Computed values

| Crystal | Case | Method | Remark | Result |
|---|---|---|---|---|
| clean Ge(001)-2×1 | reaction Si3H8(g) → Si3H7* + H* (dissociative adsorption) at the two atoms of one dimer (bare Ge and bare Ge), 2.56 nm² cell | r²SCAN+rVV10 | not checked against measurements | ΔE_ads before reaction (negative if bound) -0.75 eV; energy change on going from the separated reactants to the product -1.97 eV |
| F-covered amorphous SiO2 (4.1 F atoms/nm²) | ligand transfer F* + HBr → Br* + HF, which hands Br to a top Si atom (originally bonded to 3 O and 1 F), cell area 1.45 nm² | ωB97M-V//r²SCAN+rVV10 | not checked against measurements; one patch of a glass that a learned potential made; the surface is metastable, as it has a lower form | adsorption energy of the reactant in the initial state, negative when bound -0.35 eV; overall reaction energy, separated reactants to separated products 0.62 eV; energy of reaction from the isolated reactants to the adsorbed products, without desorption 0.45 eV; ΔE_des of the gaseous product 0.17 eV |